Simulation summary

Task: estimate the DFT-HSE06 result for Sn2Ti3O10 [Cmm2].
Answer: calculated band gap 3.46 eV

Task: estimate the DFT-HSE06 result for Si13As9 [P2/m].
Answer: calculated band gap 1.58 eV

Task: estimate the DFT-HSE06 result for InNiZrLi [F-43m].
Answer: calculated band gap 0.83 eV

Q: What does DFT-HSE06 give for Al9PbP9Te2S36 [P1]?
A: The calculated band gap is 1.33 eV.